DFT results

Compound & Symmetry & Functional & Remark & E_form [eV per atom] \\
\hline
ordered Hg0.5Mg0.5Se0.25Te0.75 & #156 & MACE-MPA-0 (machine-learned potential) & - & -0.55 \\
Hf4AuZnC2 & #187 & DFT-LDA & doubtful: it includes the strain energy of another functional's geometry & -0.66 \\
PdPtAuZn & I4/mmm & PET-OMAD-S (machine-learned potential) & - & -0.33 \\
ZrMoCrN3 & #44 & N12 & - & -0.57 \\